Task: estimate the r2SCAN meta-GGA result for Zn4Hg3Te7 in R3m.
Answer: a-axis length 4.457 Å, c-axis lattice parameter 76.82 Å, calculated density 6.620 g/cc, mean nearest-neighbour (NN) spacing 2.698 Å, shortest bond length from Te to its first coordination sphere 2.637 Å and distance from Te to its farthest first-shell neighbor 2.819 Å

Q: What does DFT (PBEsol) give for AlFe3 in Fm-3m (-1% (111) biaxial strain)?
A: The a-axis length is 5.632 Å, the calculated density is 7.232 g/cc, the mean nearest-neighbour (NN) spacing is 2.431 Å, the shortest bond length from Al to its first coordination sphere is 2.432 Å, the distance from Al to its farthest first-shell neighbor is 2.459 Å and the out-of-plane strain normal to (111) is 0.434 %.
Experiment gives unstrained AlFe3 (DO3, Fm-3m) a = 5.78 Å (quoted for 25-35 at.% Al). Experiment gives unstrained AlFe3 (ordered bcc, Fm-3m) a density of 6.67 g/cm³.

Q: What does DFT (PBEsol) give for ZrFeOs2B2 in Cmmm (spins parallel)?
A: The a-axis length is 5.439 Å, the b is 8.829 Å, the c-axis lattice parameter is 2.981 Å, the calculated density is 12.74 g/cc and the mean nearest-neighbour (NN) spacing is 2.243 Å.

Q: What does DFT (PBEsol) give for Co4La2SiGeN2 in Amm2 (ISPIN = 1)?
A: The a-axis length is 6.760 Å, the b is 3.790 Å, the c-axis lattice parameter is 10.78 Å, the calculated density is 7.726 g/cc and the mean nearest-neighbour (NN) spacing is 2.068 Å.